Computed values

NaYbS<sub>2</sub> (space group R-3m, No. 166), +1% uniaxial deformation along [0001] | LAK (remark: 4f levels left out) | ΔE vs. the undeformed cell 1.031 meV per atom | applied uniaxial stress (σ > 0 for tension) 1.001 GPa
cubic cadmium(II) selenide (space group F-43m, No. 216), (111)-plane biaxial strain: -0.75% | PBE+D3(BJ) | ΔE vs. the undeformed cell 0.822 meV per atom | avg. in-plane stress (+ = tension) -0.591 GPa
NbW2Mo3 (space group C2/m), -0.8% biaxial strain in the (010) plane | PET-MAD-S 1.6 (machine-learned potential) | ΔE vs. the undeformed cell 2.148 meV per atom | avg. in-plane stress (+ = tension) -2.718 GPa
Ge3Sn (space group P-3m1), -0.8% biaxial strain in the (0001) plane | DFT (PBEsol) | ΔE vs. the undeformed cell 1.661 meV per atom | avg. in-plane stress (+ = tension) -1.175 GPa
Mg<sub>6</sub>CdZnO<sub>8</sub> (space group P2/m, No. 10), (010) biaxial strain, ε<sub>∥</sub> = +1.5%, ε<sub>⊥</sub> = 0 | PET-MAD-S 1.6 (machine-learned potential) | ΔE vs. the undeformed cell 5.390 meV per atom | avg. in-plane stress (+ = tension) 5.585 GPa
Ga<sub>2</sub>AlPAs<sub>2</sub> (space group Imm2, No. 44), (001)-plane biaxial strain: -1% | PET-OMat-S (machine-learned potential) | ΔE vs. the undeformed cell 1.598 meV per atom | avg. in-plane stress (+ = tension) -1.135 GPa
CsScMo<sub>2</sub>O<sub>8</sub> (cesium scandium double molybdate) (space group P-3m1, No. 164), +0.5% uniaxial deformation along [1-100] | CHGNet 0.3.0 (machine-learned potential) | ΔE vs. the undeformed cell 0.081 meV per atom | applied uniaxial stress (σ > 0 for tension) 0.228 GPa
β-trisilicon tetranitride (space group P6<sub>3</sub>/m, No. 176), +3% uniaxial deformation along [11-20] | MACE-MPA-0+D3(BJ) (machine-learned potential) | ΔE vs. the undeformed cell 9.712 meV per atom | applied uniaxial stress (σ > 0 for tension) 10.11 GPa